Computed values

1. AgAlBrCl3 (P1): r²SCAN+rVV10 distance between the nearest aluminum and chlorine atoms 2.15 Å, distance between the nearest aluminum and bromine atoms 2.31 Å, distance between the nearest silver and chlorine atoms 2.57 Å
2. K<sub>4</sub>FrH<sub>5</sub> (C2/m): r²SCAN+rVV10 distance between the nearest potassium and hydrogen atoms 2.73 Å, distance between the nearest francium and hydrogen atoms 3.07 Å
3. InRh<sub>2</sub>Y<sub>5</sub> (I4/mcm): DFT (r2SCAN) distance between the nearest yttrium and rhodium atoms 2.87 Å, distance between the nearest yttrium and indium atoms 3.31 Å
4. Tl2Cr2TiSe6 (C2/m): r²SCAN+rVV10 distance between the nearest chromium and selenium atoms 2.54 Å, distance between the nearest titanium and selenium atoms 2.56 Å, distance between the nearest thallium and selenium atoms 3.22 Å